Crystal, Symmetry, Method, ΔEf [eV per atom], measured
Sb2SeS2, Pnma, r2SCAN+rVV10, -0.3, -
tetragonal WHfS, #129, r2SCAN+rVV10, -0.9, -
Na2SiO2Te, P21, r2SCAN meta-GGA, -1.9, -
tetragonal FeNa₂P, #129, r2SCAN meta-GGA, -0.3, -
rhombohedral lithium silicofluoride, #146, HSE06 hybrid DFT, -3.3, "Li2SiF6 (P321): formation enthalpy = -2880 kJ/mol, or -3.317 eV/atom (298.15 K)"
trigonal dithallium sulfide, #157, r2SCAN+rVV10, -0.4, Tl2S (R-3): formation enthalpy = -22.7 kcal/mol (298 K)
fluorite thorium(IV) oxide, -, r2SCAN+U, -4.3, "formation enthalpy = -1226 kJ/mol, or -4.236 eV/atom (298.15 K)"
trigonal Zr₃Ni₅Te₆, #143, r2SCAN+rVV10, -0.7, -